When an O atom (neighbours Ga at 1.85 Å (which has 4 O), In at 2.08 Å (5 O), In at 2.09 Å (5 O)) in reduced-density amorphous InGaZnO$_4$ (ρ = 5.53 g cm⁻³) (defect-free, melt-quenched sample 3, broadened by 1 eV, energy scale aligned to the experimental peak of ZnO) is calculated with r2SCAN with a full core hole (remark: not checked against measurements; a learned potential made the glass), the O K-edge absorption intensity at the top of peak 1 of 3 (as a cross section) is 0.89 Mb, the cross section at the 2nd of 3 maxima in the O K-edge NEXAFS is 0.70 Mb and the O K-edge XAS peak height (absolute cross section, 3rd of 3 peaks) is 0.53 Mb.